Calculated properties

Task: estimate the LAK on r²SCAN geometries result for a Zn atom (bonded to 3 O; to 4 O without the defect; 1.52 Å from the defect) at an O vacancy (charge 0; the missing O was bonded to 4 Zn; nearest metals Zn at 1.5 Å, Zn at 1.6 Å, Zn at 1.7 Å, Zn at 2.9 Å and Zn at 3.2 Å) in amorphous In-Ga-Zn oxide (In:Ga:Zn = 5:1:6) (remark: such values missed their lab check; a learned potential made the glass; the sign means little, as η is near 1).
Answer: nuclear quadrupole coupling constant C_Q of ⁶⁷Zn -9.5 MHz

Q: What does HSE06 on r²SCAN geometries give for a Zn atom (with a share of the trapped electrons; neighbours O at 1.85 and 2.33 Å; nearest metal Ga at 2.40 Å; 2.17 Å from the defect) at an O vacancy holding one H (charge -1; as H on metal; the missing O was bonded to 2 Ga and 1 Zn; nearest metals Ga at 1.7 Å, Ga at 2.0 Å, Zn at 2.2 Å, Ga at 3.6 Å and Ga at 3.6 Å) in amorphous oxide of Ga and Zn in the atomic ratio 1:1 (remark: such values missed their lab check; a learned potential made the glass; metals trap two of the electrons)?
A: The nuclear quadrupole coupling constant C_Q of ⁶⁷Zn is -56.6 MHz and the quadrupole asymmetry parameter η is 0.39.

Task: estimate the LAK on r²SCAN geometries result for a Zn atom (bonded to 5 O; to 4 O without the defect; 2.61 Å from the defect) at interstitial H (charge +1; as a hydroxyl; nearest metals Ga at 2.5 Å, Zn at 2.6 Å, Zn at 2.8 Å, In at 2.9 Å and In at 2.9 Å) in amorphous indium gallium zinc oxide with an atomic ratio of In:Ga:Zn = 2:3:1 (remark: such values missed their lab check; a learned potential made the glass).
Answer: nuclear quadrupole coupling constant C_Q of ⁶⁷Zn 21.9 MHz

Task: estimate the LAK on r²SCAN geometries result for a Zn atom (bonded to 5 O; 3.92 Å from the defect) at an O vacancy (charge +2; the missing O was bonded to 4 Zn; nearest metals Zn at 2.1 Å, Zn at 2.4 Å, Zn at 2.6 Å, Zn at 3.0 Å and Ga at 3.2 Å) in amorphous oxide of Ga and Zn in the atomic ratio 1:5 (remark: such values missed their lab check; a learned potential made the glass; includes a lasting rearrangement of the glass).
Answer: nuclear quadrupole coupling constant C_Q of ⁶⁷Zn -15.4 MHz

Task: estimate the LAK on r²SCAN geometries result for a Zn atom (bonded to 4 O; 2.28 Å from the defect) at interstitial H (charge +1; as a hydroxyl; nearest metals Zn at 2.3 Å, Zn at 2.4 Å, Zn at 2.5 Å, Ga at 2.8 Å and Zn at 2.8 Å) in amorphous In-Ga-Zn oxide (In:Ga:Zn = 1:3:6) (remark: such values missed their lab check; a learned potential made the glass).
Answer: nuclear quadrupole coupling constant C_Q of ⁶⁷Zn 37.3 MHz

Task: estimate the LAK on r²SCAN geometries result for a Zn atom (bonded to 3 O; to 4 O without the defect; 2.57 Å from the defect) at an O vacancy (charge +2; the missing O was bonded to 1 Ga and 3 Zn; nearest metals Zn at 2.2 Å, Ga at 2.2 Å, Zn at 2.2 Å, Zn at 2.6 Å and Ga at 3.2 Å) in amorphous indium gallium zinc oxide with an atomic ratio of In:Ga:Zn = 2:1:3 (remark: such values missed their lab check; a learned potential made the glass; includes a lasting rearrangement of the glass).
Answer: nuclear quadrupole coupling constant C_Q of ⁶⁷Zn 55.5 MHz

Q: What does r2SCAN give for a Zn atom (bonded to 4 O; 3.66 Å from the defect) at an O vacancy holding two H (charge 0; as two H on metals; the missing O was bonded to 4 In; nearest metals In at 1.7 Å, In at 2.4 Å, In at 2.4 Å, In at 2.8 Å and Zn at 3.7 Å) in amorphous In-Zn oxide (In:Zn = 2:1) (remark: such values missed their lab check; a learned potential made the glass; includes a lasting rearrangement of the glass)?
A: The nuclear quadrupole coupling constant C_Q of ⁶⁷Zn is 14.9 MHz and the quadrupole asymmetry parameter η is 0.73.

Q: What does r2SCAN give for a Zn atom (bonded to 4 O; 3.95 Å from the defect) at an O vacancy with one H 4.2 Å away (charge +1; as H on metal; the missing O was bonded to 3 In and 1 Zn; the metals nearest to the vacant site are In at 2.0 Å, In at 2.3 Å, In at 2.5 Å, Zn at 2.6 Å and Zn at 2.6 Å) in amorphous oxide of In and Zn in the atomic ratio 1:1 (remark: such values missed their lab check; a learned potential made the glass)?
A: The nuclear quadrupole coupling constant C_Q of ⁶⁷Zn is 33.0 MHz and the quadrupole asymmetry parameter η is 0.20.

Q: What does HSE06 on r²SCAN geometries give for a Zn atom (bonded to 4 O; 3.86 Å from the defect) at interstitial H (charge -1; as a hydroxyl; nearest metals Zn at 2.5 Å, Zn at 2.6 Å, Zn at 2.6 Å, Zn at 2.7 Å and In at 2.7 Å) in amorphous oxide of In and Zn in the atomic ratio 1:5 (remark: such values missed their lab check; a learned potential made the glass; it may ionize in a larger cell; metals trap two of the electrons, and in HSE06 such forms are almost never as stable as charge +1; includes a lasting rearrangement of the glass)?
A: The nuclear quadrupole coupling constant C_Q of ⁶⁷Zn is -8.2 MHz.

Q: What does HSE06 on r²SCAN geometries give for a Zn atom (bonded to 4 O; 2.51 Å from the defect) at interstitial H (charge -1; as a hydroxyl; nearest metals Zn at 2.5 Å, Zn at 2.6 Å, Zn at 2.7 Å, Zn at 2.7 Å and In at 2.9 Å) in amorphous oxide of In and Zn in the atomic ratio 1:3 (remark: such values missed their lab check; a learned potential made the glass; it may ionize in a larger cell; metals trap two of the electrons, and in HSE06 such forms are almost never as stable as charge +1; includes a lasting rearrangement of the glass)?
A: The nuclear quadrupole coupling constant C_Q of ⁶⁷Zn is 43.8 MHz.

Task: estimate the r2SCAN result for a Zn atom (bonded to 4 O; 2.77 Å from the defect) at an O vacancy holding one H (charge -1; as H on metal; the missing O was bonded to 4 Zn; nearest metals Zn at 1.6 Å, Zn at 1.6 Å, Zn at 1.8 Å, Zn at 2.1 Å and Zn at 3.3 Å) in amorphous oxide of In and Zn in the atomic ratio 1:2 (remark: such values missed their lab check; a learned potential made the glass; it may ionize in a larger cell; metals trap two of the electrons, and in HSE06 such forms are almost never as stable as charge +1).
Answer: nuclear quadrupole coupling constant C_Q of ⁶⁷Zn 15.6 MHz and quadrupole asymmetry parameter η 0.70

Task: estimate the HSE06 on r²SCAN geometries result for a Zn atom (bonded to 3 O at 1.84 to 2.01 Å) in amorphous oxide of Ga and Zn in the atomic ratio 1:2 (undefected host, quenched structure no. 7) (remark: such values missed their lab check; a learned potential made the glass).
Answer: nuclear quadrupole coupling constant C_Q of ⁶⁷Zn 53.6 MHz

Q: What does LAK on r²SCAN geometries give for a Zn atom (bonded to 4 O; 3.44 Å from the defect) at interstitial H (charge +1; as a hydroxyl; nearest metals In at 2.4 Å, In at 2.6 Å, Ga at 3.0 Å, In at 3.1 Å and In at 3.3 Å) in amorphous In-Ga-Zn oxide (In:Ga:Zn = 3:2:1) (remark: such values missed their lab check; a learned potential made the glass)?
A: The nuclear quadrupole coupling constant C_Q of ⁶⁷Zn is -18.3 MHz.

Q: What does HSE06 on r²SCAN geometries give for a Zn atom (bonded to 4 O; 3.12 Å from the defect) at interstitial H (charge -1; as a hydroxyl; nearest metals In at 2.4 Å, In at 2.6 Å, Zn at 2.6 Å, Zn at 2.8 Å and Ga at 2.9 Å) in amorphous InGaZnO₄ quenched at 270 K/ps (remark: such values missed their lab check; a learned potential made the glass; it may ionize in a larger cell; metals trap two of the electrons, and in HSE06 such forms are almost never as stable as charge +1; includes a lasting rearrangement of the glass)?
A: The nuclear quadrupole coupling constant C_Q of ⁶⁷Zn is 23.7 MHz.

Q: What does LAK on r²SCAN geometries give for a Zn atom (bonded to 4 O; 3.48 Å from the defect) at an O vacancy holding one H (charge +1; as H on metal; the missing O was bonded to 2 Ga and 2 Zn; nearest metals Ga at 2.2 Å, Zn at 2.4 Å, Ga at 2.4 Å, Zn at 2.6 Å and Ga at 3.5 Å) in amorphous oxide of Ga and Zn in the atomic ratio 2:1 (remark: such values missed their lab check; a learned potential made the glass)?
A: The nuclear quadrupole coupling constant C_Q of ⁶⁷Zn is 29.9 MHz.

Q: What does HSE06 on r²SCAN geometries give for a Zn atom (bonded to 4 O; 3.10 Å from the defect) at an O vacancy holding one H (charge -1; as H on metal; the missing O was bonded to 1 In and 3 Zn; nearest metals Zn at 1.7 Å, In at 1.8 Å, Zn at 2.2 Å, Zn at 2.5 Å and Zn at 3.5 Å) in amorphous In-Ga-Zn oxide (In:Ga:Zn = 1:1:2) (remark: such values missed their lab check; a learned potential made the glass; it may ionize in a larger cell; metals trap two of the electrons, and in HSE06 such forms are almost never as stable as charge +1)?
A: The nuclear quadrupole coupling constant C_Q of ⁶⁷Zn is -21.8 MHz.

Task: estimate the LAK on r²SCAN geometries result for a Zn atom (bonded to 4 O; 3.97 Å from the defect) at interstitial H (charge +1; as a hydroxyl; nearest metals Ga at 2.4 Å, Ga at 2.4 Å, Ga at 2.6 Å, Zn at 2.7 Å and Zn at 3.1 Å) in amorphous Ga-Zn oxide (Ga:Zn = 5:1) (remark: such values missed their lab check; a learned potential made the glass).
Answer: nuclear quadrupole coupling constant C_Q of ⁶⁷Zn -16.8 MHz

Q: What does r2SCAN give for a Zn atom (neighbours O at 1.97, 2.00, 2.04, 2.11 and 2.13 Å; nearest metal In at 3.10 Å; 2.47 Å from the defect) at interstitial H (charge +1; as a hydroxyl; nearest metals Zn at 2.3 Å, Zn at 2.5 Å, Zn at 2.8 Å, Ga at 3.1 Å and Zn at 3.1 Å) in amorphous indium gallium zinc oxide with an atomic ratio of In:Ga:Zn = 3:1:2 (remark: such values missed their lab check; a learned potential made the glass)?
A: The nuclear quadrupole coupling constant C_Q of ⁶⁷Zn is 22.7 MHz and the quadrupole asymmetry parameter η is 0.49.

Q: What does LAK on r²SCAN geometries give for a Zn atom (with a share of the trapped electrons; neighbours O at 1.95, 1.99 and 2.05 Å; nearest metal In at 2.54 Å; 4.71 Å from the defect) at interstitial H (charge -1; as a hydroxyl; nearest metals Zn at 2.3 Å, In at 2.6 Å, Ga at 2.8 Å, In at 2.9 Å and Zn at 3.0 Å) in amorphous indium gallium zinc oxide with an atomic ratio of In:Ga:Zn = 5:1:3 (remark: such values missed their lab check; a learned potential made the glass; it may ionize in a larger cell; metals trap two of the electrons, and in HSE06 such forms are almost never as stable as charge +1)?
A: The nuclear quadrupole coupling constant C_Q of ⁶⁷Zn is 11.0 MHz and the quadrupole asymmetry parameter η is 0.64.

Q: What does HSE06 on r²SCAN geometries give for a Zn atom (bonded to 5 O at 1.98 to 2.36 Å) in amorphous oxide of In and Zn in the atomic ratio 5:1 (undefected host, quenched structure no. 6) (remark: such values missed their lab check; a learned potential made the glass)?
A: The nuclear quadrupole coupling constant C_Q of ⁶⁷Zn is -25.1 MHz.

Task: estimate the HSE06 on r²SCAN geometries result for a Zn atom (bonded to 4 O at 1.93 to 1.98 Å) in amorphous In-Ga-Zn oxide (In:Ga:Zn = 1:1:4) (defect-free, quenched sample 5) (remark: such values missed their lab check; a learned potential made the glass).
Answer: nuclear quadrupole coupling constant C_Q of ⁶⁷Zn -17.9 MHz

Q: What does HSE06 on r²SCAN geometries give for a Zn atom (bonded to 5 O; to 4 O without the defect; 2.46 Å from the defect) at interstitial H (charge -1; as a hydroxyl; nearest metals Zn at 2.5 Å, In at 2.6 Å, In at 2.8 Å, In at 2.9 Å and In at 3.3 Å) in amorphous indium gallium zinc oxide with an atomic ratio of In:Ga:Zn = 10:1:1 (remark: such values missed their lab check; a learned potential made the glass; it may ionize in a larger cell; metals trap two of the electrons, and in HSE06 such forms are almost never as stable as charge +1)?
A: The nuclear quadrupole coupling constant C_Q of ⁶⁷Zn is -24.8 MHz.